ωB97X-D3(BJ) gives gaseous MnCp(CO)(CNMe)⁺ (sextet, cation of: carbonyl(cyclopentadienyl)(methyl isocyanide)manganese) (remark: a ground state's spin is unsure) a shortest Mn-C distance (center to ligand) of 2.174 Å, a longest Mn-C distance (center to ligand) of 2.458 Å, a C-Mn-C angle of 96 degrees, a smallest C-Mn-Cp angle of 114 degrees and a largest C-Mn-Cp angle of 149 degrees.